First-principles data

bare, unpassivated (100) TiN, surface N atom (bonded to 5 Ti, and to Zr of the adsorbate; 0.1 Å above the adsorbate-free surface's top heavy atom) beside the adsorbed product of the step ZrCp(NMe2)3 → Zr(C5H5)(NMe2)2* + NMe2*, coverage 0.86 per nm²
functional: r2SCAN ΔSCF on r2SCAN+rVV10 geometries
remark: its lab check passed, but had no case like this; the program warned about the relaxation's electronic state; the product may have lower forms
N 1s binding energy (referenced to the Fermi level, calibrated to one measured line): 397.53 eV
nitrogen 1s core-electron binding energy shift (ΔCEBE) from the same level in the substrate: 0.31 eV
N 1s core-level shift excluding final-state screening, relative to the same line of the substrate: 0.31 eV
relaxation contribution to the N 1s chemical shift with respect to the substrate peak: 0.00 eV

amorphous HfO2 with 6.7 OH per nm², N atom (in C12H29N3Ta; bonded to C and Ta) of the adsorbed product of the step O-H* + Ta(NtBu)(NEt2)3 → O-Ta(NtBu)(NEt2)2* + HNEt2, coverage 0.84 per nm²
functional: PBEsol ΔSCF on r2SCAN+rVV10 geometries
remark: its lab check passed, but had no case like this; one small patch, and a learned potential made the glass; the product may have lower forms
N 1s binding energy (referenced to the vacuum level of the adsorbate-free surface, calibrated to one measured line): 401.03 eV

β-Si3N4 (0001) surface without adsorbates, surface N atom (bonded to 2 Si, and to Ti of the adsorbate; 0.2 Å below the adsorbate-free surface's top heavy atom) beside intact adsorbed Ti(OiPr)4, coverage 0.67 per nm²
functional: r2SCAN ΔSCF on r2SCAN+rVV10 geometries
remark: its lab check passed, but had no case like this; the surface is metastable, as it has a lower form
N 1s binding energy (referenced to the vacuum level of the adsorbate-free surface, calibrated to one measured line): 402.47 eV
nitrogen 1s core-electron binding energy shift (ΔCEBE) from the same level in the substrate: -0.17 eV
N 1s core-level shift excluding final-state screening, relative to the same line of the substrate: 0.17 eV
relaxation contribution to the N 1s chemical shift with respect to the substrate peak: -0.34 eV

bare Si(100), with buckled dimers (p(2×2)), N atom (bonded to 2 C and Zr; one of 2 alike) of intact adsorbed Zr(NEtMe)4, coverage 0.42 per nm²
functional: r2SCAN ΔSCF on r2SCAN+rVV10 geometries
remark: its lab check passed, but had no case like this; partly dissociated, with a bond stretched by over 18%
N 1s binding energy (referenced to the vacuum level of the adsorbate-free surface, calibrated to one measured line): 402.86 eV

dehydrated amorphous SiO2 with strained, exposed Si sites and 1.4 free OH/nm², N atom (bonded to H, C and Si; accepting an H bond from O, donating an H bond to O) of intact adsorbed SiH2(NHtBu)2, coverage 0.69 per nm²
functional: PBEsol ΔSCF on r2SCAN+rVV10 geometries
remark: its lab check passed, but had no case like this; one small patch, and a learned potential made the glass; the surface is metastable, as it has a lower form
N 1s binding energy (referenced to the vacuum level of the adsorbate-free surface, calibrated to one measured line): 404.80 eV

am-Al2O3 with a surface OH concentration of 7.2 per nm², N atom (bonded to 2 H and C, and to Al of the surface) of intact adsorbed EtNH2, coverage 0.90 per nm²
functional: r2SCAN ΔSCF on r2SCAN+rVV10 geometries
remark: one small patch, and a learned potential made the glass; the surface is metastable, as it has a lower form
N 1s binding energy (referenced to the vacuum level of the adsorbate-free surface, calibrated to one measured line): 405.99 eV